Computed values

- 4H-SiC, vanadium substitutional on C, 4H phase, k site of the C sublattice, net charge +3, off-center relaxation of V to a vacancy–interstitial-type geometry: r2SCAN V–C distance for the 3 nearest C atoms among the neighbors of V and of its initial site 2.01 angstrom, spring constant for stretching between vanadium and each of the 3 closest carbon atoms adjacent to it or to its initial position 9.9 eV/Å², V–Si distance for the 3 nearest Si atoms among the neighbors of V and of its initial site 2.27 angstrom, spring constant for stretching between vanadium and each of the 3 closest silicon atoms adjacent to it or to its initial position 13.5 eV/Å², interatomic distance between V and the 4th nearest of the silicon atoms neighboring it or its starting position 3.44 angstrom, stretching constant k(V–Si) for the 4th nearest Si among atoms neighboring V or its starting site -1.5 eV/Å²